(010)-oriented monoclinic Ba₂HgO₂Br₂ surface (space group C2/m, No. 12), 6.4 Å thin film by HISS+SOC → computed VBM–CBM gap 4.5 eV
AgPbAsS3 (space group P21/c), Cl substituting for S (3-fold site), 1 in 12 by B1WC (remark: doubtful: a missing or small moment may come from starting with too little spin, or none) → computed widest gap in the density of states around E_F 0.391 eV, computed energy separation between the highest filled and lowest empty states 0.000 eV, total spin magnetic moment of the cell 0.000 μ_B, maximum local spin moment 0.000 μ_B
orthorhombic beryllium silicon nitride (space group Pna2₁, No. 33), Au replacing Be, 1 of 8 replaced by HSE06 → computed widest gap in the density of states around E_F 3.741 eV, computed energy separation between the highest filled and lowest empty states 1.445 eV, total spin magnetic moment of the cell 1 μ_B, maximum local spin moment 0.372 μ_B
tetragonal MnFe₂Ni (space group P4mm, No. 99) by MEAM (force field) → lowest optical-branch frequency at the BZ center (negative for an imaginary mode) 116.3 cm-1
tetragonal Rb₂MgCdF₆ (space group P4/mmm, No. 123), neutral Rb vacancy, 40-atom simulation cell, with respect to the elemental phases by r2SCAN+D3(BJ)-ATM → defect formation enthalpy ΔH_f 7.0 eV
tetragonal Ca₃Ag₂ (space group P4/mbm, No. 127) by r2SCAN → a-axis lattice constant 8.102 Å, lattice constant c 4.389 Å, ρ 3.873 g/cm³, average nearest-neighbor distance 3.085 Å, shortest interatomic distance d_min 2.878 Å
tetragonal GdVO₄ (gadolinium vanadate) (space group I4₁/amd, No. 141), Ca replacing Gd, 1 of 6 replaced by r2SCAN → ΔE_sub 4.4 eV
BaPdAs (space group P-6m2), (11-20) surface, 4.3 Å film by r2SCAN (remark: doubtful) → DOS near E_F (about ±0.2 eV) 1.038 states/eV per atom
tetragonal Zr₂Pd₂Ag₂InAl (space group P4̄m2, No. 115), Cd replacing In, 1 of 4 replaced by r2SCAN+rVV10 → DOS near E_F (about ±0.4 eV) 0.434 states/eV per atom
MnFeAl2, (110) film, about 8 Å thick by BEEF-vdW → DOS near E_F (about ±0.2 eV) 0.713 states/eV per atom, spin polarization near E_F -41.77 %, maximum local spin moment 2.899 μ_B
CaFe2Si2 (space group I4/mmm), (101) surface, 3.6 Å film by HSE06 → computed VBM–CBM gap 0.0 eV
Hf3NbCN2 (space group I4mm) by PBEsol → ΔH_f -1.3 eV per atom